## In2AlP3 in P3m1, (11-20) surface, 4.1 Å film
GGA-PBE results
ionization energy: 5.64 eV

## (100)-oriented Mg6SiSnGe surface in Imm2, 6.9 Å slab
HSE06 results
remark: doubtful: the step to a band edge, which was taken from another method's bands, may not hold here
ionization energy: 4.27 eV